Computed values

LiFeCl4 (I-4, tetragonal), (100) facet, thickness t = 11.1 Å
functional: HSE06
net magnetic moment: 0.83 μB per atom

CuV2O6 (P-1, triclinic)
functional: PBEsol
net magnetic moment: 0.11 μB per atom

Ta2Co3Al3 (P-4m2, tetragonal)
functional: SOGGA
net magnetic moment: 0.19 μB per atom

Fe3Ni2Cu (C2)
functional: PBEsol
net magnetic moment: 1.47 μB per atom

Co2PdNi2 (I4/mmm), (110) surface, 7.2 Å film
functional: PBEsol
net magnetic moment: 1.08 μB per atom

Ti2VO4 (Fdd2, orthorhombic), (100) facet, thickness t = 11.8 Å
functional: PBEsol
net magnetic moment: 0.20 μB per atom

VO2 (Cmcm), (110) surface, 4.7 Å film
functional: WC
net magnetic moment: 0.33 μB per atom

MnCo3Ni6 (P21/m)
functional: r2SCAN
net magnetic moment: 1.36 μB per atom